First-principles data

Q: What does r²SCAN+rVV10 give for Sr2PtPI [R3m]?
A: The density is 6.29 g/cm³, the energy above competing phases is 23 meV/atom, the cohesive energy is 4.46 eV/atom and the states at Fermi level is 0.21 per eV per atom.

Task: estimate the r²SCAN+U+rVV10 result for tetragonal Na2VI4 [I41/amd].
Answer: net moment 0.00 μB per atom

Q: What does r²SCAN give for the (111) surface plane of cubic Li3In3Sn5 [P-43m]?
A: The surface energy is 0.52 J/m².

Task: estimate the r²SCAN+U+rVV10 result for monoclinic ZnSb3O5F [Cc].
Answer: net moment 0.00 μB per atom

Q: What does r²SCAN give for monoclinic ordered In0.25Al0.75N [P21]?
A: The calculated band gap is 3.14 eV.

Q: What does r²SCAN give for monoclinic LaVMn2 [P21/c]?
A: The net moment is 0.00 μB per atom.

Q: What does r²SCAN give for cubic Ti5NiN [Fd-3m] (remark: the magnetic order is undecided)?
A: The largest atomic moment is 0.18 μB, the magnetisation is 0.00 T, the size of the spin polarisation at Fermi level is 0.00 % and the lead of parallel spins over the best other order is -1 meV per magnetic atom.

Q: What does r²SCAN+rVV10 give for orthorhombic Fe2SiO3Se [Pbam]?
A: The density is 4.00 g/cm³, the energy above competing phases is 88 meV/atom and the cohesive energy is 5.45 eV/atom.